First-principles data

Q: What does r2SCAN+rVV10 give for Mg2LiNaCl6 in C2/m, #12?
A: The hole self-trapping energy is 0.90 eV and the depth of the self-trapped hole's level is 2.53 eV.

Task: estimate the HSE06 result for TaO5As in P4/n, #85.
Answer: computed least direct gap 5.57 eV

Q: What does r2SCAN give for Ga3NiCo in P3m1, #156?
A: The density is 8.06 g/cm³, the cohesive energy is 3.88 eV/atom and the states at Fermi level is 0.49 per eV per atom.

Q: What does r2SCAN+rVV10 give for AsClF4 in Imm2, #44?
A: The magnetic moment is 0.0 μB per atom.